DFT results

* an extra Cu atom in amorphous Ta2O5, Fermi level at mid-gap: PBEsol on r²SCAN geometries (remark: not checked against measurements; a learned potential made the glass) lowest-energy charge state 1 e
* an extra Na atom in amorphous SiO2 of ordinary density, built by bond switching, Fermi level at mid-gap: HSE06 on r²SCAN geometries (remark: not checked against measurements; the glass is a bond-switching model) lowest-energy charge state 1 e
* an extra Zn atom in amorphous ZrO2, Fermi level at mid-gap: HSE06 on r²SCAN geometries (remark: not checked against measurements; a learned potential made the glass) lowest-energy charge state 2 e
* Cu atom inserted into amorphous MgSiO$_{3}$, Fermi level at mid-gap: PBEsol on r²SCAN geometries (remark: not checked against measurements; a learned potential made the glass) lowest-energy charge state 1 e